DFT results

With PET-OMAD-S (machine-learned potential), we obtain for BaCaAuP in F-43m (remark: without LO-TO splitting) a highest zone-center phonon frequency of 160 cm-1.

Calculations on CdZn3S4 in No. 215 with r2SCAN (remark: without LO-TO splitting) yield a highest zone-center phonon frequency of 324 cm-1.

Calculations on cupric selenite (CuSeO3) in No. 2 with rVV10 (remark: not the ground state; without LO-TO splitting) yield a highest zone-center phonon frequency of 719 cm-1.

Calculations on LuAl2Si2 in No. 164 (biaxial ε∥ = -0.8%, (0001) plane) with r2SCAN (remark: without LO-TO splitting) yield a highest zone-center phonon frequency of 395 cm-1.

With HISS, we obtain for LaHS2 in P21/m (-3% uniaxial strain along [100], other dimensions held) (remark: without LO-TO splitting) a highest zone-center phonon frequency of 2788 cm-1.

With r2SCAN, we obtain for YInF6 in No. 225 (remark: without LO-TO splitting) a highest zone-center phonon frequency of 618 cm-1.

With PBEsol, we obtain for Ti6SeO5 in No. 189 (biaxial ε∥ = -1%, (10-10) plane) (remark: without LO-TO splitting) a highest zone-center phonon frequency of 507 cm-1.

Calculations on Ir5Pt3 in P4/mmm (at 2.5 GPa) with r2SCAN (remark: without LO-TO splitting) yield a highest zone-center phonon frequency of 200 cm-1.

Calculations on HgZn3Se2Te2 in Pm with PET-OMat-S (machine-learned potential) (remark: without LO-TO splitting) yield a highest zone-center phonon frequency of 198 cm-1.

With HSE06+D3(BJ), we obtain for Sn3S5Se in P31m (-0.75% biaxial strain in the (0001) plane) (remark: without LO-TO splitting) a highest zone-center phonon frequency of 352 cm-1.

Calculations on L12 PtNi3 in No. 221 (biaxial ε∥ = +0.5%, (001) plane) with PBEsol (remark: without LO-TO splitting) yield a highest zone-center phonon frequency of 264 cm-1.

With PBEsol+D3(BJ), we obtain for orthorhombic mercury oxide (biaxial ε∥ = -2%, (001) plane) (remark: doubtful: it relaxed to a cell whose proportions differ from the given one's by over 8%; without LO-TO splitting) a highest zone-center phonon frequency of 430 cm-1.